DFT results

## GaN, antimony substitutional on nitrogen (Sb_N), charge +1, spin 1/2, about C1 symmetry, nucleus: Ga with 3 N at 1.89 to 1.91 Å and 1 Sb at 2.48 Å, 2.48 Å from the atom with the most spin
PBEsol on HSE06 geometries results
e²qQ/h for ⁶⁹Ga: 46.7 MHz
site spin magnetisation (Voronoi-cell integration): 0.092 electrons

## InGaZnO4 in P2/m, fluorine interstitial (F_i), Ga and Zn ordered in rows, charge +2, spin 3/2, about Cs symmetry, nucleus: Ga with 5 O at 1.89 to 2.10 Å, 1.9 Å from the atom with the most spin
r2SCAN on HSE06 geometries results
e²qQ/h for ⁶⁹Ga: 9.00 MHz
site spin magnetisation (Voronoi-cell integration): -0.011 electrons

## monoclinic Ga2O3, nitrogen substitutional on oxygen (N_O), charge +2, spin 1/2, on the O site with 3 Ga at a mean 1.91 Å, about C1 symmetry, nucleus: Ga with 4 O at 1.79 to 1.96 Å, 2.8 Å from the atom with the most spin
PBEsol on HSE06 geometries results
e²qQ/h for ⁶⁹Ga: 43.3 MHz
site spin magnetisation (Voronoi-cell integration): 0.001 electrons